[r²SCAN] Ti₁₂FeCo₃ [C2/m, #12]: average DOS within approximately ±0.4 eV of the Fermi level = 1.102 states/eV per atom, alloy formation enthalpy from the Immm parent compounds Ti₃Fe and Ti₃Co = 2.623 meV/atom
[r²SCAN] Ta₃V₅Mo₄Os₄ [P4̄3m, #215]: average DOS within approximately ±0.4 eV of the Fermi level = 0.444 states/eV per atom, alloy formation enthalpy from the Fm3̄m parent compounds Ta₂MoOs and V₂MoOs = 43.97 meV/atom
[LDA] Co₃SiGe₂ [P3̄m1, #164]: average DOS within approximately ±0.4 eV of the Fermi level = 0.783 states/eV per atom, electron spin polarization in an energy window around E_F = -27.71 %, highest spin magnetic moment among all atomic sites = 0.530 μB
[HSE06] Au₅Ag [P6̄m2, #187] (remark: doubtful): average DOS within approximately ±0.4 eV of the Fermi level = 0.270 states/eV per atom
[r²SCAN+SOC] Nb₂WAlC₂ [P3m1, #156], point defect V_{W}× (6-fold site), simulation box of 48 atoms: average DOS within approximately ±0.4 eV of the Fermi level = 0.335 states/eV per atom
[r²SCAN+rVV10] Ru2PtNiAl4 [P4/mmm], Co substituting for Ni, 1 in 4: average DOS within approximately ±0.4 eV of the Fermi level = 0.289 states/eV per atom, electron spin polarization in an energy window around E_F = -0.02 %, net magnetic moment of the simulation cell (spin only) = 0.931 μB, highest spin magnetic moment among all atomic sites = 1.102 μB
[LDA] Au₇Al₅ [C2/m, #12], point defect Pd_{Au} (next to 4 Al and 9 Au), substituted fraction x = 1/21: average DOS within approximately ±0.4 eV of the Fermi level = 0.267 states/eV per atom
[GGA-PBEsol] SrNi₄O₈ [R3̄m, #166]: average DOS within approximately ±0.4 eV of the Fermi level = 0.647 states/eV per atom, electron spin polarization in an energy window around E_F = 45.47 %, highest spin magnetic moment among all atomic sites = 0.990 μB
[GAM] Rh₂PdZn₃ [P4/mmm, #123], point defect V_{Zn}× (8-fold site), simulation box of 24 atoms: average DOS within approximately ±0.4 eV of the Fermi level = 0.713 states/eV per atom
[r²SCAN] Cu2HgSnSe3Te [Cm]: average DOS within approximately ±0.4 eV of the Fermi level = 0.132 states/eV per atom
[HSE06] WSi₅C₅N [P1, #1], middle impurity pair: average DOS within approximately ±0.4 eV of the Fermi level = 0.314 states/eV per atom
[LDA] Hf₃GaC [Cmcm, #63]: average DOS within approximately ±0.4 eV of the Fermi level = 0.575 states/eV per atom
[r²SCAN] LaOs2GaCuC [P4mm]: average DOS within approximately ±0.4 eV of the Fermi level = 0.436 states/eV per atom, alloy formation enthalpy from the P4/mmm parent compounds LaOs₂Ga₂C and LaOs₂Cu₂C = -76.35 meV/atom
[HSE06] HfPd₁₄Ag [P4/mmm, #123], point defect V_{Pd}× (site 5 of 5), simulation box of 32 atoms: average DOS within approximately ±0.4 eV of the Fermi level = 0.691 states/eV per atom
[r²SCAN] Zr₄FeGa [P4/mcc, #124]: average DOS within approximately ±0.4 eV of the Fermi level = 1.079 states/eV per atom
[LDA] LaPt₄CuGa₂ [R3̄m, #166], point defect Zn_{Ga}, substituted fraction x = 1/8: average DOS within approximately ±0.4 eV of the Fermi level = 0.427 states/eV per atom
[r²SCAN] GeSi₃C [R3̄m, #166], point defect C_{Ge}×, simulation box of 40 atoms: average DOS within approximately ±0.4 eV of the Fermi level = 0.089 states/eV per atom
[LDA] Y₆In₂O [Fm3̄m, #225], point defect Oᵢ×, simulation box of 36 atoms: average DOS within approximately ±0.4 eV of the Fermi level = 0.813 states/eV per atom
[TM] ordered Y₃In₀.₇₅Al₀.₂₅ [P4/mmm, #123], point defect Tl_{In} (site 2 of 2), substituted fraction x = 1/6: average DOS within approximately ±0.4 eV of the Fermi level = 1.238 states/eV per atom
[GAM] AuCu₄Ag₂In₂ [C2/m, #12]: average DOS within approximately ±0.4 eV of the Fermi level = 0.283 states/eV per atom
[MVS] Mn5Si3-type Ti₅Si₃, point defect Nb_{Ti} (15-fold site), 10% Nb-doped: average DOS within approximately ±0.4 eV of the Fermi level = 0.701 states/eV per atom
[r²SCAN-L] ordered Ta₁.₅Nb₀.₅VC₃ [P4mm, #99]: average DOS within approximately ±0.4 eV of the Fermi level = 0.468 states/eV per atom
[GGA-PBEsol] Cu2GeSTe2 [Cm]: average DOS within approximately ±0.4 eV of the Fermi level = 0.307 states/eV per atom
[MS-PBEl] Ti₄C₂SbP [P6̄m2, #187], point defect Sb_{P}×, simulation box of 32 atoms: average DOS within approximately ±0.4 eV of the Fermi level = 0.490 states/eV per atom